Computed values

Task: estimate the ωB97X-D3(BJ) result for the reaction of RhCl3 with CH3CH2OH to form Rh(CH3CH2O)Cl2 and HCl in the gas phase (remark: a ground state's spin is unsure).
Answer: bond length r(Rh–Cl) (reactant 1, reacting bond) 2.16 angstrom, Rh-Cl Mayer BO (reacting bond, reactant 1) 1.09 and Hirshfeld stockholder charge of the first reactant's rhodium atom 0.47 e